Computed values

compound  symmetry  system  theory  remark  result
RaCd2P2  I4/mmm  -  DFT-HSE06  -  ΔHf -0.6 eV atom⁻¹
monoclinic LaY₃Si₄  Cm  -  DFT-HSE06  -  calculated band gap 0.0 eV
hexagonal Co₃Pd₂  P-6m2  -  DFT (LDA)  -  DOS within ~0.4 eV of EF 1.141 states/eV per atom; degree of spin polarisation around EF -49.35 %; largest on-site spin moment 1.939 μ_B
triclinic Na₃LiWO₅  P-1  (001) slab, d_slab = 14.1 Å  DFT-r2SCAN  -  γ_surf 0.6 J m⁻²
monoclinic Pt₃Sn₄  C2/m  (001) slab, d_slab = 5.4 Å  DFT-HSE06  -  electron work function 4.6 eV
hexagonal Zr₂V₃Pt  P6₃/mmc  (10-10) slab, d_slab = 8.8 Å  DFT-HSE06  -  electron work function 3.5 eV
MgZnSiO4  Cm  neutral Si vacancy (site 2 of 2), 28-atom cell, from the pure elements  DFT-PBEsol  -  E_form 12.5 eV
tetragonal ZrMo₄  I4/m  (100) slab, d_slab = 7.2 Å  SG4  doubtful: it includes the strain energy of another functional's geometry  γ_surf 2.8 J m⁻²
Sc3Ag3Te2Se4  C2/m  -  DFT (LDA)  doubtful: it includes the strain energy of another functional's geometry  enthalpy of mixing ΔH_mix from the P-3m1 end members ScAgTe₂ and ScAgSe₂ 9.570 meV per atom
tetragonal Zr₂Ni₂GaSb  I-42d  -  DFT-PBEsol  -  C33 253.6 GPa; C44 74.93 GPa; isotropic Poisson ratio (VRH) 0.259; polycrystalline longitudinal sound velocity 5.648 km/s; polycrystalline transverse sound velocity 3.222 km/s; Debye temperature (elastic) 409.6 K
monoclinic Cd₆SSe₂Te₃  Cm  Mg_Cd defect (site 5 of 6), 1 out of 18  DFT-PBEsol  -  substitutional energy -1.3 eV
orthorhombic ordered Sn₀.₂₅Ge₀.₃₇₅Si₀.₃₇₅  Amm2  V_Sn[0] defect, 32 atoms per supercell  DFT (LDA)  -  calculated electronic gap between occupied and empty levels 0.000 eV
monoclinic Sr₃In₄Ge₂  C2/m  (110) slab, d_slab = 4.3 Å  DFT-r2SCAN  -  DOS within ~0.2 eV of EF 0.547 states/eV per atom
RuSbAs  P21/c  (010) surface, 16.1 Å film  DFT-HSE06  -  electron affinity χ 4.7 eV
hexagonal Au₅Ag  P-6m2  Ga_Au defect (site 3 of 3), dopant: Ga, 5%  DFT-r2SCAN  -  unit-cell parameter a 2.893 Å; unit-cell edge length c 14.45 Å; average nearest-neighbor distance at the 12-coordinate dopant site 2.902 Å; relative change in mean atomic volume -0.215 %
Sc3As2Se  Immm  (100) surface, 7.6 Å film  DFT-PBEsol  -  γ_surf 1.4 J m⁻²
rhombohedral WSn₃S₄Se₄  R3m  V_Sn[0] defect, 48-atom simulation cell, with respect to the elemental phases  rev-vdW-DF2  doubtful: it includes the strain energy of another functional's geometry  E_form 2.4 eV
SrPt2As2  P21/c  (010) surface, 6.7 Å film  DFT-HSE06  doubtful: it includes the strain energy of another functional's geometry  γ_surf 0.7 J m⁻²
alpha-Ta2C  P-3m1  Ga substituting for Ta, 1 in 18  PET-OMat-S (machine-learned potential)  -  substitutional energy 2.6 eV
tetragonal AuZn₂Ga  P4/mmm  -  DFT-PBEsol  without LO-TO splitting  highest optical phonon frequency at Γ 218 cm^-1
tetragonal InSnBi  I4mm  -  HSEsol  -  DOS within ~0.2 eV of EF 0.462 states/eV per atom; Fermi-surface average of vF 11.65 10⁵ m/s
cubic Co₂AlSi  Fm-3m  (110) slab, d_slab = 5.9 Å  DFT-r2SCAN  -  DOS within ~0.2 eV of EF 0.475 states/eV per atom; degree of spin polarisation around EF 4.93 %; largest on-site spin moment 0.818 μ_B
rhombohedral ordered Hf₀.₂₅Zr₀.₂₅Ti₀.₅N  R-3m  -  PBEsol+DMFT  -  maximum long-time d-shell magnetic moment in the paramagnetic phase 0.114 μ_B; max. instantaneous d moment 1.431 μ_B; quasiparticle mass enhancement factor m*/mb 1.144
RuIr4  I4/m  (100) surface, 15.1 Å film  r²SCAN+rVV10  -  calculated band gap 0.0 eV
rhombohedral NaZrS₂  R-3m  (11-20) slab, d_slab = 9.1 Å  optB88-vdW  -  DOS within ~0.2 eV of EF 0.258 states/eV per atom
rhombohedral Ba₂PbB₆O₁₂  R-3  La_Ba defect, 1 out of 4  r²SCAN+rVV10  -  substitutional energy 0.9 eV
tetragonal Ni₈Al  I4/mmm  (001) slab, d_slab = 3.5 Å  DFT-HSE06  doubtful: the cells may be in different spin or electronic states, so their differences needn't come from the stated change  net magnetization 0.8 μ_B/atom
A15 Mo₃Al  -  Pd_Al defect, 1 out of 8  DFT-r2SCAN  -  unit-cell parameter a 4.951 Å; average nearest-neighbor distance at the 12-coordinate dopant site 2.778 Å; relative change in mean atomic volume 0.340 %
tetragonal Ta₉VMo₆  P4mm  intermediate pair  DFT-HSE06  -  DOS within ~0.4 eV of EF 0.747 states/eV per atom
cubic TiVRhGa  F-43m  Ru_Rh defect, 1 out of 8  DFT-r2SCAN  -  substitutional energy 0.5 eV
BiSb5Se3Te6  P3m1  neutral Se interstitial, 45-atom cell, from the pure elements  rev-vdW-DF2  -  E_form 1.1 eV
hexagonal Y₅Ge₃O  P6₃/mcm  S_O defect, 1 out of 4  SOGGA  -  DOS within ~0.4 eV of EF 0.432 states/eV per atom